DFT results

## Y4SiS3 [No. 139]
r2SCAN results
ρ_calc: 4.49 g/cm3
energy relative to competing phases: -9 meV atom⁻¹
energy of cohesion: 5.75 eV atom⁻¹
electronic DOS g(E_F): 0.31 per eV per atom

## Re-Fe compound Re3Fe [No. 221]
r2SCAN results
ρ_calc: 18.36 g/cm3
energy relative to competing phases: 112 meV atom⁻¹
energy of cohesion: 6.71 eV atom⁻¹
electronic DOS g(E_F): 0.65 per eV per atom

## iron antimonide FeSb2 [No. 58]
r2SCAN results
ρ_calc: 7.87 g/cm3
energy relative to competing phases: 74 meV atom⁻¹
energy of cohesion: 3.18 eV atom⁻¹
electronic DOS g(E_F): 0.17 per eV per atom
experiment: density 8.27 g/cm³ (marcasite, from X-ray cell)

## barium strontium gold nitride BaSrAuN [No. 63]
r2SCAN results
ρ_calc: 7.10 g/cm3
energy relative to competing phases: -5 meV atom⁻¹
energy of cohesion: 3.76 eV atom⁻¹